DFT results

tetragonal Cd1 La1 Zn1 Zr1 [No. 139] by DFT (PBEsol) => formation enthalpy -0.2 eV per atom
monoclinic Au1 Cs1 K1 P1 [No. 11] by optB88-vdW => formation enthalpy -0.6 eV per atom
MgAu3B [Pm-3m] by DFT-LDA => formation enthalpy 0.0 eV per atom
monoclinic Hf1 N4 W1 Zr2 [No. 10] by HSE06 hybrid DFT => formation enthalpy -1.3 eV per atom
K4AuCl3 [Pm-3m] by HSE06 hybrid DFT => formation enthalpy -1.6 eV per atom
orthorhombic Cd2 Hg1 Mg2 S5 [No. 44] by r2SCAN meta-GGA => formation enthalpy -1.0 eV per atom
rhombohedral Al2 Mg3 Se6 [No. 146] by HSE06 hybrid DFT => formation enthalpy -1.2 eV per atom
monoclinic Ga1 Li3 O8 P2 [No. 12] by DFT (PBEsol) => formation enthalpy -2.3 eV per atom